Computed values

hydroxyl-terminated m-HfO2 (-111), 2.3 terminal plus 2.3 bridging OH per nm², at a HF coverage of 3.1 per nm², lateral cell area of 1.31 nm² by RPBE//r2SCAN+rVV10 → vacuum level offset between the modified and unmodified surfaces (modified minus unmodified), referenced to the bulk-like region of the slab 0.03 eV
the gas-phase dissociative electron attachment e⁻ + AsO2I → AsO2⁻ + I by B2GP-PLYP-D3(BJ)//ωB97X-D3(BJ) (remark: not checked against measurements) → thermodynamic threshold energy at 0 K -1.95 eV
Cu in Fm-3m, platinum replacing copper at the pure edge (1/2)⟨110⟩ dislocation, b = 1/2⟨110⟩, line direction ⟨112⟩, slip plane (111), defect spacing of 8.7 Å along the line by PBEsol (remark: the same calculation in r2SCAN missed its lab check) → segregation energy to the dislocation, sign chosen so that positive means attraction 0.15 eV
pristine Mo(110), reaction MoO2Cl2 → MoOCl* + O* + Cl* (in which further bonds part too), lateral cell area: 1.12 nm² by optB88-vdW//r2SCAN+rVV10 (remark: not checked against measurements; other bonds change too) → energy of the adsorbed products relative to the separated reactants -5.51 eV
(101) surface of α-cristobalite SiO2 with 4.9 Q³ silanols/nm², band of the bend of OH bonded to Si (mixed with the motion of the slab's own bonds; the 2nd highest in wavenumber of 3 such; one mode per cell) at the reacting site before the step Hf-O-H* + ZrCl4 → Hf-O-ZrCl3* + HCl (earlier: HfCl4 binds at O-H and loses Cl as HCl, then H2O replaces the grafted group's Cl with OH, releasing HCl (three times)), lateral cell size 1.6 nm² by r2SCAN+rVV10 (remark: not checked against measurements) → surface-normal component of the infrared intensity per cell 5.6 km/mol
the first intermediate in the aqueous cleavage of the Si-Si bond of Si(OH)-Si across the dimer of a nine-atom cage cut from Si(100) and capped with H (a cluster model of silicon) by F⁻, 3 further explicit waters, etchant at 1 mol/L, associative path; at this point: adduct by ωB97M-V/SMD//B3LYP-D4 → Si(central)–Si(leaving) Wiberg index 0.89, q_IAO(central Si) 0.81 e, intrinsic atomic orbital (IAO) charge of the departing silicon -0.03 e, Si–F Wiberg index for the newly created bond 0.34
bare Ru(0001) surface, C atom (in C14H17Ru; bonded to 3 C and Ru; C-C 1.43 to 1.50 Å, C-Ru 2.17 Å) of the adsorbed product of the step Ru(EtCp)2 → C14H17Ru* + H* (Ru(EtCp)2 dissociates at a C-H bond of an ethyl's CH3), θ = 0.99 nm⁻² by RPBE ΔSCF on r2SCAN+rVV10 geometries (remark: its lab check passed, but had no case like this; the product may have lower forms; the hole is probably overscreened in this small cell; a charge-transfer final state, so the main line may lie higher) → BE(C 1s) relative to the Fermi edge with single-line experimental calibration 285.42 eV
gas-phase dissociation HfCpCl2 → HfCpCl + Cl by r2SCAN-D4//ωB97X-D3(BJ) (remark: not checked against measurements; a ground state's spin is unsure) → BDE at 0 K 5.37 eV
amorphous phase of In-Ga-Zn-O with 2:1:3 cation stoichiometry, In atom (bonded to 6 O; 3.57 Å from the defect) at an O vacancy holding one H (charge +1; as H on metal; the missing O was bonded to 2 In and 1 Zn; nearest metals Zn at 1.8 Å, In at 2.0 Å, In at 2.3 Å, In at 3.3 Å and Zn at 3.5 Å) by r²SCAN (remark: such values missed their lab check, which had only other elements; a learned potential made the glass) → ¹¹⁵In NMR quadrupolar coupling parameter C_Q 139 MHz, η (EFG) 0.83
reactant complex of the gas-phase abstraction Pt(CH3)3Cp + OH → Pt(CH2)(CH3)2Cp + H2O, S = 1/2 by ωB97M-V//ωB97X-D3(BJ) (remark: not checked against measurements) → ΔH_298 with respect to the isolated reactants -15.0 kJ/mol
SiC in F-43m, stretched along [110], otherwise unconstrained by RPBE → σ_true at 1% tensile strain 4.31 GPa, σ_true at 2.5% tensile strain 10.3 GPa, σ_true at 5% tensile strain 19.3 GPa, σ_true at 7.5% tensile strain 26.9 GPa, σ_true at 10% tensile strain 33.3 GPa, σ_true at 12.5% tensile strain 38.5 GPa
ligand-exchange intermediate for TaBr5(g) + AlI3(g) → TaBr4I(g) + AlBrI2(g), 2S+1 = 1, both reactant-side and product-side bonds present by ωB97X-D3(BJ) → entropy relative to the separated reactants at 298 K and 1 bar -175.7 J/(mol K), overall charge on the first reactant's atoms by Hirshfeld (stockholder) partitioning 0.07 e